Simulation summary

Task: estimate the rev-vdW-DF2 result for CF adsorbed on Ru(0001) already carrying 5.9 I adatoms per square nanometre (surface cell area 1.02 nm²) (remark: this method missed its lab check on clean surfaces).
Answer: energy of formation from CH4(g), HF(g) and H2(g) 1.49 eV and adsorption energy penalty vs. the clean surface (positive = weaker binding) 0.45 eV

Q: What does RPBE//rev-vdW-DF2 give for the reaction Ni(CO)4* → Ni(CO)3* + CO* on Ni/Si-terminated NiSi(111) precovered with 7.8 Ni per nm² (1.16 nm² cell) (remark: the saddle is mainly another motion than the bond's breaking; the clean surface's value is doubtful)?
A: The change in transition-state energy from the clean surface, with both energies relative to the gas is -1.93 eV.

Task: estimate the DD-PBE0 on HSE06 geometries result for a substitutional selenium atom in cubic diamond (carbon) (charge -1, spin 1/2, about Cs symmetry, nucleus: C with 3 C at 1.51 to 1.52 Å and 1 Se at 1.87 Å, 1.87 Å from the atom with the most spin, the lower in isotropic coupling's size of 2 such) (remark: this charge is never the stable one; probably depends on the cell's size).
Answer: A_iso(¹³C) 126 MHz, b(¹³C) (where A∥ = a + 2b) 6.83 MHz and spin density integrated over the atom's Voronoi cell 0.075 electrons

Q: What does r²SCAN+rVV10 give for antipolar orthorhombic (Pbca) ZrO2 doped with 12.5 cat.% La, charge-compensated by oxygen vacancies on 3.12% of the O sites (in-plane lattice fixed to the polar phase's (001) plane at 0% biaxial strain, most stable orientation of this phase, one Zr28La4O62 special quasirandom structure) (remark: not checked against measurements)?
A: The minimum pseudocubic lattice parameter is 5.140 Å, the intermediate pseudo-cubic cell parameter is 5.183 Å and the longest pseudocubic lattice parameter is 5.275 Å.

Task: estimate the HSE06 on r²SCAN geometries result for an O atom (bonded to 3 In; 2.77 Å from the defect) at an O vacancy (charge +2; the missing O was bonded to 2 In, 1 Ga and 1 Zn; nearest metals In at 2.5 Å, Zn at 2.5 Å, In at 2.6 Å, Ga at 3.1 Å and Ga at 3.1 Å) in amorphous In-Ga-Zn oxide (In:Ga:Zn = 3:2:1) (remark: such values missed their lab check; a learned potential made the glass).
Answer: ¹⁷O quadrupole coupling constant (C_Q) 5.56 MHz

Task: estimate the DD-r²SCAN result for C on N's site next to a vacancy of O in Si2N2O (space group Cmc21) (in its lowest form at each charge) (remark: not checked against measurements).
Answer: V_rel (q = 0) -3.8 Å3

Q: What does r2SCAN give for V_In near the Al2O3/In-terminated InP(001) interface (0.2 Å deep in InP, measured from interface 1 (upper cation-terminated (001) face of InP against Al2O3), 3 O + 2 P neighbours) (remark: one site in one model; one charge is only metastable; includes a wider rearrangement of the stack; not converged with the cell's size; a charge may be bound only by the small cell; the same calculation in HSE06 missed its lab check)?
A: The (-1/-2) charge transition level above the VBM of InP is -0.50 eV.

Q: What does PBE0-D3(BJ)/SMD//B3LYP-D4 give for the aqueous cleavage of the Si-C bond of Si(OH)3-CH2F (a cluster model of a low-k film, as made or after a plasma) by water (model with 3 extra explicit waters, reacting associatively in pure water) (remark: this method missed its lab check)?
A: The Gibbs energy of activation at 25 °C taken as the largest increase from the reactants or any preceding minimum is 175.5 kJ mol⁻¹ and the log10 of the Eyring rate constant per bond (s⁻¹) in pure water at 25 °C is -18.0.